Computed values

r²SCAN+rVV10 run on free-standing (211) slab of antipolar orthorhombic (Pbca) ZrO2 with 4 cation layers, indexed on a 10.1 × 5.3 × 5.1 Å cell, bare (remark: not checked against measurements) finished: surface excess stress parallel to the cell edge of length 7.32 Å (positive values indicate tension) = 3.64 N/m, surface stress component perpendicular to the 7.32 Å axis (positive in tension) = 3.67 N/m, magnitude of the surface shear stress along the 7.32 Å cell edge = 0.12 N/m